{"compound": "ordered Sn₀.₂Ge₀.₈S₀.₄Te₀.₆", "space_group": "R3m", "system": "(112̄0) facet, 8.1 Å thick film", "method": "r2SCAN", "EA [eV]": 3.95}
{"compound": "Mg₄LaIr₂", "space_group": "P4₂/mnm", "method": "PBEsol", "single-crystal elastic constant C33 [GPa]": 111.6, "single-crystal elastic constant C44 [GPa]": 46.53, "isotropic Poisson ratio (VRH)": 0.328, "longitudinal wave speed cL in a polycrystal [km s⁻¹]": 4.042, "transverse elastic wave velocity in the polycrystal [km s⁻¹]": 2.047, "Debye characteristic temperature from elastic data [K]": 251.3}